According to r2SCAN meta-GGA, Na2SrCdCl6 (Fm-3m) (remark: without LO-TO splitting) has an ω_max(Γ) of 302 cm^-1.

At the r2SCAN meta-GGA level, Ga4AsP3 (Cm) shows a volume of 21 Å3/atom.

According to DFT-LDA, TaAs2 (P-1) has a volume of 17 Å3/atom.

According to MACE-MPA-0 (machine-learned potential), Mn4Pt3Ni (P4/mmm) has a bulk elastic modulus of 181 GPa.

At the r2SCAN meta-GGA level, GaBNP (Pmc2_1) shows a volume of 12 Å3/atom.

According to MS0, LiRhAl2 (Fm-3m) has a density of states within about 0.2 eV of the Fermi energy of 0.354 states/eV per atom and a ⟨v_F⟩ of 8.508 10⁵ m/s.

According to DFT (PBEsol), ZrGe2 (Fddd) (fixed TaGe2 cell) has a softest optical mode frequency at q = 0 (negative if unstable) of 121.0 cm^-1.

At the HISS level, Au3AlGa2O6 (C2/m) (fixed Ag3AlGa2O6 cell) shows a calculated minimum direct energy gap of 2.372 eV.

According to HSE06 hybrid DFT, Ag2Zn3 (P-3m1) has a calculated E_g of 0.0 eV.

According to HSE06 hybrid DFT, GdCuO2 (P63/mmc) (-3% biaxial strain in the (0001) plane, other dimensions held) has a magnetic moment per atom of 1.8 Bohr magnetons per atom.

According to r2SCAN meta-GGA, AlGa3P2Sb2 (C2) (-1% biaxial strain in the (100) plane) has a volume of 24 Å3/atom.

According to DFT-LDA, YLiO2 (R-3m) has a softest optical mode frequency at q = 0 (negative if unstable) of 74.01 cm^-1.